CoNiGe2 (Pmm2) by r2SCAN => calculated band gap 0.00 eV
HfTiO4 (C2/m) by rev-vdW-DF2 => calculated band gap 2.76 eV [experimental value: HfTiO4 (orthorhombic, Pbcn): optical gap 3.42 eV (film, as deposited, indirect allowed transition, XPS Hf:Ti 0.48:0.52, optical absorption)]
SnWO5 (Amm2) by r2SCAN => calculated band gap 0.33 eV
CoCu3 (P63/mmc) by LDA => calculated band gap 0.00 eV